Simulation summary

formula; space group; system; theory; remark; result
Ni₄Au₂Sn₇; -; thin (001)-oriented layer, around 8 Å in thickness, indices relative to the ordered structure's axes, outermost Sn exchanged for In; HSE; -; density of states within about 0.2 eV of the Fermi level 0.459 states/eV per atom
rhombohedral SrAu₄CuGa₂; R3̄m, No. 166; (101̄0) facet, 6.3 Å thick layer; r²SCAN; -; density of states within about 0.2 eV of the Fermi level 0.397 states/eV per atom
trigonal SrSn₂Ge₂; P3̄m1, No. 164; (112̄0) facet, 9.6 Å thick layer; HSE12s+SOC; -; density of states within about 0.2 eV of the Fermi level 0.485 states/eV per atom
rhombohedral Au₂GeSb; R3̄m, No. 166; (112̄0) facet, 4.0 Å thick layer; GGA-PBEsol; -; density of states within about 0.2 eV of the Fermi level 0.457 states/eV per atom
tetragonal WRuNi₂; I4/mmm, No. 139; -; r²SCAN; -; "density of states within about 0.2 eV of the Fermi level 1.053 states/eV per atom; mean Fermi velocity 2.518 10⁵ m/s"
Ga3NAsSb; Imm2; (010) surface, 9.8 Å film; DFT-LDA; -; density of states within about 0.2 eV of the Fermi level 0.193 states/eV per atom
CaIrSn; P4/nmm; (100) surface, 8.8 Å film; r²SCAN; -; density of states within about 0.2 eV of the Fermi level 0.403 states/eV per atom
Ca2Mg5Y; I4/mmm; -; r2SCAN+D3(BJ)-ATM; -; density of states within about 0.2 eV of the Fermi level 0.677 states/eV per atom
Ni2GaSi; P4/mmm; (110) surface, 5.9 Å film; WC; -; density of states within about 0.2 eV of the Fermi level 0.452 states/eV per atom
hexagonal Ni₂Cu₃Al₃; P6̄2m, No. 189; (101̄0) facet, 16.8 Å thick layer; GGA-PBEsol; doubtful: the k-mesh, or the interpolation on it, may be too coarse; density of states within about 0.2 eV of the Fermi level 0.420 states/eV per atom
Y5RhPd4; P4/mmm; (110) surface, 7.3 Å film; HSE; -; density of states within about 0.2 eV of the Fermi level 0.496 states/eV per atom
Ta₈Rh; -; thin (110)-oriented layer, ~14 Å thick, outermost Ta replaced by V; HSE; -; "density of states within about 0.2 eV of the Fermi level 0.507 states/eV per atom; spin polarisation near the Fermi level 33.55 %; largest spin moment on one atom 2.328 μB"
TaFeTe2; P3m1; sheet, 1 layer; TASK; -; "density of states within about 0.2 eV of the Fermi level 0.272 states/eV per atom; spin polarisation near the Fermi level -99.72 %; largest spin moment on one atom 2.033 μB"
MgSc2Au2; P4/mbm; (100) surface, 19.1 Å film; optB86b-vdW; doubtful: the cells may differ in a second way, such as a distortion that only some of them made, so their differences needn't come from the stated change; density of states within about 0.2 eV of the Fermi level 0.787 states/eV per atom
tetragonal Mo₄BSi; P4/mcc, No. 124; (1 0 1) facet, 5.5 Å thick layer; r²SCAN; -; density of states within about 0.2 eV of the Fermi level 0.588 states/eV per atom
eta-Ti₃N₂; R3̄m, No. 166; (112̄0) facet, 4.5 Å thick layer; GGA-PBEsol; -; density of states within about 0.2 eV of the Fermi level 0.638 states/eV per atom
hexagonal MgScGa; P6₃/mmc, No. 194; -; r²SCAN; -; density of states within about 0.2 eV of the Fermi level 0.206 states/eV per atom
hexagonal Y₃PtAu₂In₃; P6̄2m, No. 189; (101̄0) facet, 13.3 Å thick layer; r2SCAN+SOC; doubtful; density of states within about 0.2 eV of the Fermi level 0.628 states/eV per atom
NiV2Se4; -; (010) film, about 8 Å thick, with S for the outermost Se; GGA-PBEsol; -; "density of states within about 0.2 eV of the Fermi level 0.647 states/eV per atom; spin polarisation near the Fermi level 10.70 %; largest spin moment on one atom 1.178 μB"
orthorhombic Ti₂ZnO; Cmcm, No. 63; (0 0 1) facet, 6.2 Å thick layer; HSE; -; density of states within about 0.2 eV of the Fermi level 0.428 states/eV per atom
tetragonal CuSn₄; P4/nbm, No. 125; (1 0 1) facet, 6.4 Å thick layer; HSEsol; -; density of states within about 0.2 eV of the Fermi level 0.385 states/eV per atom
tetragonal AuAl; P4/nmm, No. 129; (0 0 1) facet, 10.5 Å thick layer; r2SCAN+D4; doubtful; density of states within about 0.2 eV of the Fermi level 0.244 states/eV per atom
Rh5Sn; Cmmm; (010) surface, 11.6 Å film; N12; -; density of states within about 0.2 eV of the Fermi level 1.353 states/eV per atom
monoclinic Pd₂AuAg₂In₂; C2/m, No. 12; (1 0 0) facet, 9.1 Å thick layer; HSE03; -; density of states within about 0.2 eV of the Fermi level 0.352 states/eV per atom